[r²SCAN+rVV10] uncovered (110) face of tungsten, surface W atom (bonded to 10 W, and to Cl of the adsorbate; level with the adsorbate-free surface's top heavy atom) beside intact adsorbed MoO2Cl2, coverage 0.88 per nm² (remark: partly dissociated, with a bond stretched by over 18%; at best metastable, as a reacted form is lower): shortest W–W bond = 2.70 Å, maximum W–W bond length = 3.19 Å, interatomic distance of the W-Cl bond (substrate to adsorbate) = 2.73 Å